Calculated properties

Crystal, Symmetry, Method, Reflectivity at 450 nm [%], Reflectivity at 550 nm [%], Reflectivity at 633 nm [%], Reflectivity at 650 nm [%]
Hg₂SeS, No. 156, r²SCAN+rVV10, 29, 27, 27, 27
TaMnCoRu, No. 216, r2SCAN meta-GGA, 56, 54, 54, 53
PtAl₄B, No. 141, r2SCAN meta-GGA, 45, 41, 37, 37
V₃WFe₂, No. 123, r2SCAN meta-GGA, 55, 56, 57, 57
BaCu₂S₃, No. 71, r2SCAN meta-GGA, 15, 36, 36, 35
TaWMo, No. 107, r2SCAN meta-GGA, 54, 53, 57, 57
Nb₅Ga₃, No. 140, r2SCAN meta-GGA, 55, 54, 53, 54
Ca₃LaIr, No. 12, r2SCAN meta-GGA, 35, 47, 56, 57